First-principles data

Calculations on a Ga atom (bonded to 4 O; 3.28 Å from the defect) at an O vacancy (charge +2; the missing O was bonded to 2 In and 1 Ga; nearest metals In at 2.1 Å, In at 2.3 Å, Ga at 2.7 Å, Ga at 3.3 Å and Ga at 3.9 Å) in a-InGaZnO₄ (low density, 4.75 g/cc) with LAK on r2SCAN geometries (remark: such values missed their lab check; a learned potential made the glass) yield a C_Q (e²qQ/h) of ⁷¹Ga of 10.5 MHz.